Computed values

formula & space group & system & method & result \\
\hline
ScHfIrCo & F-43m & neutral iridium-on-hafnium antisite defect (Ir_Hf), 32-atom supercell & r²SCAN+rVV10 & near-Fermi-level density of states (DOS, window half-width ≈ 0.4 eV) 0.405 states/eV per atom; spin polarisation near the Fermi level 30.16 %; total spin magnetic moment of the cell 9.275 Bohr magnetons; maximum atom-resolved spin moment 1.591 Bohr magnetons \\
Sc6CuAuAl4 & I4/mmm & - & hybrid DFT (HSE06) & near-Fermi-level density of states (DOS, window half-width ≈ 0.4 eV) 0.425 states/eV per atom; G_Hill 49.60 GPa; E_Hill 125.0 GPa; maximum zone-centre vibrational frequency of the computational cell 336.1 1/cm; Poisson's ratio from the Hill-averaged bulk and shear moduli 0.261; longitudinal wave velocity of the polycrystalline aggregate 5.747 km/s \\
Ti3ZnCN & P-3m1 & neutral boron interstitial (B_i), 48-atom supercell & DFT-PBEsol & near-Fermi-level density of states (DOS, window half-width ≈ 0.4 eV) 0.447 states/eV per atom \\
NbRh3 & Pm-3m & sodium-for-niobium substitution (Na_Nb), Na doping level: 12.5% & DFT-PBEsol & near-Fermi-level density of states (DOS, window half-width ≈ 0.4 eV) 0.724 states/eV per atom \\
HfTa2MoC4 & I-4m2 & tin-for-tantalum substitution (Sn_Ta) (site 1 of 2), Sn doping level: 25% & DFT-PBEsol & near-Fermi-level density of states (DOS, window half-width ≈ 0.4 eV) 0.331 states/eV per atom \\
WTiO4 & Pmc21 & - & DFT (r2SCAN) & near-Fermi-level density of states (DOS, window half-width ≈ 0.4 eV) 0.467 states/eV per atom \\
NbIrNi4 & F-43m & - & DFT-PBEsol & near-Fermi-level density of states (DOS, window half-width ≈ 0.4 eV) 1.116 states/eV per atom \\
Pd5Se8 & I-4m2 & neutral Se interstitial, 26-atom cell & r²SCAN+SOC & near-Fermi-level density of states (DOS, window half-width ≈ 0.4 eV) 0.413 states/eV per atom \\
Ca2MnAlO5 & Cm & tin-for-aluminum substitution (Sn_Al), site fraction 1/4 & r²SCAN+rVV10 & near-Fermi-level density of states (DOS, window half-width ≈ 0.4 eV) 0.038 states/eV per atom; spin polarisation near the Fermi level 88.52 %; total spin magnetic moment of the cell 17 Bohr magnetons; maximum atom-resolved spin moment 3.615 Bohr magnetons \\
Pd3Cu2Au3 & Amm2 & - & HSEsol & near-Fermi-level density of states (DOS, window half-width ≈ 0.4 eV) 0.277 states/eV per atom \\
Zr4NbN5 & R-3m & neutral niobium-on-zirconium antisite defect (Nb_Zr) (site 1 of 2), 30-atom supercell & HSE12 & near-Fermi-level density of states (DOS, window half-width ≈ 0.4 eV) 0.225 states/eV per atom \\
Hf2Nb2VC5 & R3m & Ti substituting for V, 1 in 4 & SCAN+rVV10 & near-Fermi-level density of states (DOS, window half-width ≈ 0.4 eV) 0.315 states/eV per atom \\